Computed values

optB86b-vdW predicts that BiBr₂LiPo (space group R3m) has a volume of 32.0 Å³/atom.